DFT results

[r²SCAN+rVV10] a free-standing (001) film of 6 cation layers cut from tetragonal (P42/nmc) HfO2, indexed on a 3.6 × 3.6 × 5.2 Å cell, with 1 × (O replaced by 2 Cl) on each face per 25 Å² cell (remark: not checked against measurements; it may have no barrier to the lower form; only metastable): surface stress along the cell's 5.04 Å edge (positive if tensile) = -5.66 N/m, surface stress perpendicular to the cell's 5.04 Å edge (positive if tensile) = -6.03 N/m, magnitude of the shear surface stress along the cell's 5.04 Å edge = 0.89 N/m